Computed values

formula; system; method; remark; result
CCHCHCHCHCC* + O* → CCHCHCCHCC* + OH* step on the (10-15) surface of Ru; -; rev-vdW-DF2; not checked against measurements; reaction energy (each species adsorbed separately) 0.01 eV
the reaction HCHO* → CH2* + O* on Ni(111); -; RPBE//rev-vdW-DF2; not checked against measurements; reaction energy (each species adsorbed separately) -0.39 eV
a-SiO₂ (4.1 OH/nm²); "reaction O-H* + HfCp2Cl2 → O-Hf(C5H5)2Cl* + HCl (HfCp2Cl2 = dichlorobis(cyclopentadienyl)hafnium) at a full inhibitor layer of (dimethylamino)trimethylsilane (bound by SiMe3(NMe2) + H* → SiC3H9* + C2H7N; 2.8 per nm²), 1.45 nm² cell"; r2SCAN+rVV10; "not checked against measurements; one patch of a glass that a learned potential made; the slab has a lower form"; "reaction energy (from the separated reactants to the adsorbed products) 2.25 eV; reaction energy (from the separated reactants to the separated products) 2.18 eV"
Cl-transfer step from adsorbed MoO(CH₃)Cl₂ to the Mo(110) surface, MoO(CH₃)Cl₂* → MoO(CH₃)Cl* + Cl*; -; r2SCAN+rVV10//rev-vdW-DF2; "this method puts whole depositions too far uphill; a bond is so stretched that an adsorbate may be little more than its pieces"; reaction energy (each species adsorbed separately) -0.54 eV
the reaction Zn(iPr-amd)* → Zn* + iPr-amd* on Cu(111); iPr-amd: N,N'-diisopropylacetamidinate; optB88-vdW//rev-vdW-DF2; this method puts whole depositions too far uphill; reaction energy (each species adsorbed separately) 0.39 eV
pristine W(110); "reaction [CH2O]* + Hf(NMe2)4 → NMe2* + [CH2O]Hf(NMe2)3* (Hf(NMe2)4 = tetrakis(dimethylamido)hafnium) at a full inhibitor layer of trimethoxy(propyl)silane (bound by Si(nPr)(OMe)3 → SiC5H13O2* + CH2O* + ½ H2; 2.0 per nm²), 1.48 nm² cell"; rev-vdW-DF2//r2SCAN+rVV10; not checked against measurements; reaction energy (from the separated reactants to the adsorbed products) 1.07 eV
Si(111) capped by a monolayer of H, one on each topmost Si; etch step (*Si)SiI3 + I(g) → *Si• + SiI4(g) (I• breaking the last Si-Si back bond), 1.15 nm² cell; HSE06-D3(BJ)//r2SCAN+rVV10 with a ωB97M-V cluster correction; "not checked against measurements; without the halogen atom's spin-orbit coupling"; reaction energy (from the separated reactants to the separated products) 0.19 eV
Si(001) 2×1 surface with the first layer replaced by Ge, without co-adsorbates; "reaction Ge2H5* → GeH2* + GeH3* (decomposition of an adsorbed fragment; the group's GeH3 moves to a surface Ge atom that is three or more bonds from its site, and its Ge atom bonds to a surface Ge atom that is bonded to its site) at the two atoms of one dimer (Ge-Ge2H5 and Ge-H), 2.36 nm² cell"; RPBE//r2SCAN+rVV10; not checked against measurements; reaction energy (to the product, at the best site found) -0.32 eV
reaction Zr(N(CH3)2)4* → Zr(N(CH3)2)3* + N(CH3)2* on Si-terminated ZrSi2(021) (axes c < a < b); -; optB88-vdW//rev-vdW-DF2; this method puts whole depositions too far uphill; reaction energy (each species adsorbed separately) -0.90 eV
the reaction RuO2* → RuO* + O* on Al-terminated RuAl(100) precovered with 20.5 O per nm²; 1.07 nm² cell; r2SCAN+rVV10//rev-vdW-DF2; "this method puts whole depositions too far uphill; the surface itself rearranges; the layer rearranges into a higher form than its reference, and a lower one may exist; an adsorbed state may be short-lived; the layer has a lower arrangement that the search missed; may include a further rebuilding of the surface"; reaction energy (each species adsorbed separately) -4.84 eV
the reaction SiHI3* → SiI3* + H* on Ni-terminated δ-Ni2Si(100) (axes b < a < c); -; RPBE//rev-vdW-DF2; not checked against measurements; reaction energy (each species adsorbed separately) -0.62 eV
scission of chemisorbed SiHCH₃ into adsorbed SiCH₃ and adsorbed H on CsCl-type RuSi(110) with Ru/Si termination; -; RPBE//rev-vdW-DF2; not checked against measurements; reaction energy (each species adsorbed separately) 0.04 eV
bond cleavage in Mo(OH)Cl₄* yielding MoCl₄* and OH* on a hexagonal MoSi₂(10-11) surface terminated by Si atoms; -; RPBE//rev-vdW-DF2; "this method puts whole depositions too far uphill; the surface itself rearranges"; reaction energy (each species adsorbed separately) -0.22 eV
the reaction CH2C(CH2)NH2* → CH2C(CH2)NH* + H* on Al-terminated θ-CuAl2(001); -; r2SCAN+rVV10//rev-vdW-DF2; "not checked against measurements; the surface itself rearranges"; reaction energy (each species adsorbed separately) -0.77 eV
H-transfer step from adsorbed CHNH to the Ir(111) surface, CHNH* → CNH* + H*; -; rev-vdW-DF2; not checked against measurements; reaction energy (each species adsorbed separately) 0.14 eV
surface reaction Ti(NH₂)I₄(ads) + H(ads) → Ti(NH₂)I₃(ads) + HI(ads) on N/Ti-terminated TiN(100); -; r2SCAN+rVV10//rev-vdW-DF2; this method puts whole depositions too far uphill; reaction energy (each species adsorbed separately) 0.39 eV
CHOH* dissociation to HCO* and H* on NiSi(010) with mixed Ni/Si termination (indexed with b < a < c); -; RPBE//rev-vdW-DF2; not checked against measurements; reaction energy (each species adsorbed separately) -0.68 eV
reaction HF* → F* + H* on Mo/N-terminated β-Mo2N(001); -; r2SCAN+rVV10//rev-vdW-DF2; not checked against measurements; reaction energy (each species adsorbed separately) -1.52 eV
the reaction CHC* → CH* + C* on Al/Ir-terminated IrAl(110); -; r2SCAN+rVV10//rev-vdW-DF2; not checked against measurements; reaction energy (each species adsorbed separately) 1.05 eV
hydroxylated monoclinic HfO2(-111), with 2.3 terminal OH and 2.3 bridging OH per nm²; reaction O-H* + Hf(NMe2)4 → O-Hf(NMe2)3* + HNMe2 (Hf(NMe2)4 = tetrakis(dimethylamido)hafnium), 1.31 nm² cell; rev-vdW-DF2//r2SCAN+rVV10; not checked against measurements; "reaction energy (from the separated reactants to the adsorbed products) -2.45 eV; reaction energy (from the separated reactants to the separated products) -2.19 eV; desorption energy of the gaseous product 0.26 eV"
the reaction N(CH3)2* → CH3NCH2* + H* on Rh(111); -; r2SCAN+rVV10//rev-vdW-DF2; "not checked against measurements; the slab's lower magnetic state isn't used"; reaction energy (each species adsorbed separately) -0.35 eV
amorphous SiCN:H dielectric whose H atomic fraction is 39% (represented by Si₃₆N₂₂C₂₈H₅₄); reaction Si-C + H2 → Si-H + H-C of one molecule with one Si-C bond, at one 1.92 Å bond picked for a low transition state, with the attacked Si bonded to 2 N and 2 C, and the leaving C to 1 H and 3 Si at angles of 93°, 102° and 146° to the bond; PBE0-D3(BJ) on r2SCAN+rVV10 geometries; "the same calculation in r2SCAN+rVV10 missed its lab check on reaction energies; the glass is a bond-switching model"; reaction energy (from the free gas and the empty glass, negative if favourable) -0.46 eV
cyclo[C(CH₃)CH₂CH₂CH₂CH₂]* → cyclo[C(CH₃)CH₂CH₂CH₂CH]* + H* on Al/Sc-terminated Al₃Sc(111); -; RPBE//rev-vdW-DF2; not checked against measurements; reaction energy (each species adsorbed separately) -0.36 eV